The 197Au Mössbauer effect in Ba₂LuAuO₆ in #225 was studied in DFT (r2SCAN), where its electric quadrupole splitting at the gold nucleus equals 0.00 mm/s.